Computed values

AlN (wurtzite), Zn content 16.7% and Ti content 16.7% of cation sites, (0001) growth plane, -2% biaxial strain, disorder represented by a single quasi-random Al$_{32}$Zn$_{8}$Ti$_{8}$N$_{48}$ supercell
functional: r2SCAN+rVV10
remark: not checked against measurements
piezoelectrically stiffened longitudinal sound velocity along the c axis: 9.60 km/s